Computed values

With transition-state theory on ωB97M-V//r2SCAN+rVV10 (no better than guessing on published processes), we obtain for the initial uptake of dicarbonyl(methylcyclopentadienyl)(nitrosyl)molybdenum with no inhibitor on Si(100)-(2×1):H with one H per dimer atom versus amorphous SiO2 with 4.1 OH nm⁻² (precursor at 10 Pa) (remark: r2SCAN+rVV10 missed its lab check on sticking probabilities; first steps on ideal surfaces, not a film's selectivity; one patch of a glass that a learned potential made; the slab has a lower form; this approach missed its lab check on selectivity) a log10 of the uptake rate on H-terminated Si over that on SiO2 (150 °C) of -3.2, a log10 of the uptake rate on H-terminated Si over that on SiO2 (250 °C) of -2.4 and a log10 of the uptake rate on H-terminated Si over that on SiO2 (350 °C) of -1.9.